Crystal	System	Theory	Remark	Zr-91 spin-dipolar hyperfine constant A_dip (A∥ = A_iso + 2A_dip) [MHz]
baddeleyite (ZrO2)	nitrogen substituting for oxygen neighboring magnesium substituting for zirconium, charge +2, spin 1/2, on the O site with 3 Zr at a mean 2.09 Å, about C1 symmetry, nucleus: Zr with 7 O at 2.05 to 2.29 Å, 3.09 Å from the atom with the most spin	DD-PBE0 on HSE06 geometries	the isotropic part lacks core polarization	-3.10